At the r2SCAN+rVV10 level, Au2 Ba1 Ge1 Se2 Te2 [C2] shows an average Bader charge of Ba of 1.50 e, an average Bader charge of Au of -0.15 e, an average Bader charge of Ge of 0.71 e, an average Bader charge of Te of -0.32 e and an average Bader charge of Se of -0.64 e.
At the r2SCAN+rVV10 level, the yttrium telluride Y₄Te₇ [P4̄2m] shows an average Bader charge of Y of 1.81 e and an average Bader charge of Te of -1.04 e.
According to r2SCAN, Pd5Cu4Au4 [I4/m] has an average Bader charge of Pd of -0.12 e, an average Bader charge of Cu of 0.35 e and an average Bader charge of Au of -0.21 e.
According to r2SCAN, Ba3Ti4Nb4O21 [C2/c] has an average Bader charge of Ba of 1.67 e, an average Bader charge of Ti of 2.35 e, an average Bader charge of Nb of 2.88 e and an average Bader charge of O of -1.24 e.
According to r2SCAN+rVV10, Na₂S·5H₂O [Cmcm] has an average Bader charge of Na of 0.89 e, an average Bader charge of O of -1.26 e, an average Bader charge of H of 0.58 e and an average Bader charge of S of -1.31 e.
At the r2SCAN+U+rVV10 level, the iron tin fluoride FeSn₂F₆ [P1̄] shows an average Bader charge of Fe of 1.58 e, an average Bader charge of Sn of 1.64 e and an average Bader charge of F of -0.81 e.
At the r2SCAN level, intermetallic Co₄NiRh [P1̄] shows an average Bader charge of Co of 0.13 e, an average Bader charge of Ni of -0.05 e and an average Bader charge of Rh of -0.46 e.
At the r2SCAN+rVV10 level, C5H4NBr3 [C2/m] shows an average Bader charge of C of 0.23 e, an average Bader charge of H of 0.24 e, an average Bader charge of N of -1.36 e and an average Bader charge of Br of -0.24 e.
At the r2SCAN+rVV10 level, IrSCl [P3m1] shows an average Bader charge of Ir of 0.66 e, an average Bader charge of S of -0.21 e and an average Bader charge of Cl of -0.45 e.
According to r2SCAN, the strontium platinum germanide SrPtGe [P6̄m2] has an average Bader charge of Sr of 1.44 e, an average Bader charge of Pt of -1.29 e and an average Bader charge of Ge of -0.15 e.
According to r2SCAN+rVV10, Pb2Br3F [C2/m] has an average Bader charge of Pb of 1.30 e, an average Bader charge of Br of -0.59 e and an average Bader charge of F of -0.82 e.
At the r2SCAN level, the calcium yttrium platinum germanide Ca₂YPt₄Ge₃ [P4̄m2] shows an average Bader charge of Ca of 1.45 e, an average Bader charge of Y of 1.65 e, an average Bader charge of Pt of -1.20 e and an average Bader charge of Ge of 0.08 e.
According to r2SCAN+rVV10, C₂H₈N₄O₄Se [P1̄] has an average Bader charge of C of 1.92 e, an average Bader charge of H of 0.53 e, an average Bader charge of O of -1.19 e, an average Bader charge of N of -1.33 e and an average Bader charge of Se of 2.04 e.
According to r2SCAN, intermetallic Nb₃V₃Sn₂ [Pmm2] has an average Bader charge of Nb of 0.27 e, an average Bader charge of V of 0.44 e and an average Bader charge of Sn of -1.07 e.
At the r2SCAN level, intermetallic Mg₂ZrCu [P4mm] shows an average Bader charge of Mg of 0.94 e, an average Bader charge of Zr of -0.02 e and an average Bader charge of Cu of -1.87 e.
At the r2SCAN+rVV10 level, the sodium yttrium neptunium telluride Na₃Y₃NpTe₈ [R3̄m] shows an average Bader charge of Na of 0.85 e, an average Bader charge of Y of 1.87 e, an average Bader charge of Np of 1.72 e and an average Bader charge of Te of -1.24 e.
According to r2SCAN+U, CaV2O4 [R3m] has an average Bader charge of Ca of 1.55 e, an average Bader charge of V of 1.91 e and an average Bader charge of O of -1.34 e.
At the r2SCAN+U level, Ag7MnF12 [P-1] shows an average Bader charge of Ag of 0.86 e, an average Bader charge of Mn of 2.23 e and an average Bader charge of F of -0.69 e.
At the r2SCAN+rVV10 level, the rubidium lithium vanadium selenide Rb₂LiVSe₄ [Fddd] shows an average Bader charge of Rb of 0.82 e, an average Bader charge of Li of 0.87 e, an average Bader charge of V of 1.43 e and an average Bader charge of Se of -0.98 e.
According to r2SCAN, intermetallic Ba₃Sr₂Ca₈ [C2/m] has an average Bader charge of Ba of 0.61 e, an average Bader charge of Sr of 0.63 e and an average Bader charge of Ca of -0.38 e.
According to r2SCAN, Sr3Pt2Sn4 [C2/m] has an average Bader charge of Sr of 1.39 e, an average Bader charge of Pt of -1.44 e and an average Bader charge of Sn of -0.32 e.
At the r2SCAN+U level, Cl3 Cu1 F1 Tl2 [Immm] shows an average Bader charge of Tl of 0.76 e, an average Bader charge of Cu of 1.23 e, an average Bader charge of Cl of -0.67 e and an average Bader charge of F of -0.74 e.
According to r2SCAN, intermetallic Sc₄Pt₃Ag [R3̄m] has an average Bader charge of Sc of 1.66 e, an average Bader charge of Pt of -1.90 e and an average Bader charge of Ag of -0.94 e.
According to r2SCAN+rVV10, C28H34N4O2 [P-1] has an average Bader charge of C of 0.20 e, an average Bader charge of H of 0.06 e, an average Bader charge of O of -1.25 e and an average Bader charge of N of -1.26 e.
At the r2SCAN level, As1 F6 In1 [R3̄] shows an average Bader charge of In of 1.01 e, an average Bader charge of As of 3.25 e and an average Bader charge of F of -0.71 e.
At the r2SCAN level, intermetallic Sc₂HfZn₂ [Cmcm] shows an average Bader charge of Sc of 1.26 e, an average Bader charge of Hf of 0.31 e and an average Bader charge of Zn of -1.41 e.
At the r2SCAN level, Sr2ZnInO5 [Cmc21] shows an average Bader charge of Sr of 1.59 e, an average Bader charge of Zn of 1.27 e, an average Bader charge of In of 1.87 e and an average Bader charge of O of -1.26 e.
At the r2SCAN+rVV10 level, C₁₀H₁₂Cl₂N₂Si [C2/c] shows an average Bader charge of N of -1.51 e, an average Bader charge of H of -0.02 e, an average Bader charge of Si of 2.94 e, an average Bader charge of C of 0.19 e and an average Bader charge of Cl of -0.78 e.
At the r2SCAN level, D022 VPt₃ [I4/mmm] shows an average Bader charge of V of 1.42 e and an average Bader charge of Pt of -0.47 e.
At the r2SCAN level, As1 O1 Ru1 Tb1 [P4/nmm] shows an average Bader charge of Tb of 2.08 e, an average Bader charge of Ru of -0.23 e, an average Bader charge of As of -0.45 e and an average Bader charge of O of -1.40 e.
At the r2SCAN level, the barium iridium boride Ba₂Ir₅B₄ [Fmmm] shows an average Bader charge of Ba of 1.27 e, an average Bader charge of Ir of -0.52 e and an average Bader charge of B of 0.01 e.
According to r2SCAN+rVV10, the potassium strontium neptunium sulfide K₃Sr₂NpS₆ [C2/m] has an average Bader charge of K of 0.81 e, an average Bader charge of Sr of 1.52 e, an average Bader charge of Np of 2.08 e and an average Bader charge of S of -1.26 e.